lone copper adatom at a close-packed step on Cu(100) whose edge has manganese in every second site / r2SCAN+rVV10 (remark: this method missed its lab check on barriers; the added element's arrangement is assumed) / activation energy for adatom hopping on the upper terrace: 0.638 eV / ledge diffusion barrier, hopping at the foot of the step: 0.461 eV / energy barrier for an adatom at the upper step edge to hop down to the lower terrace: 0.825 eV / E_ES (hopping), descent saddle relative to terrace saddle: 0.248 eV / step-down diffusion barrier via atomic exchange, relative to the upper-edge site: 0.452 eV / step-edge (Ehrlich–Schwoebel) barrier for interlayer exchange, descent saddle minus terrace saddle: -0.124 eV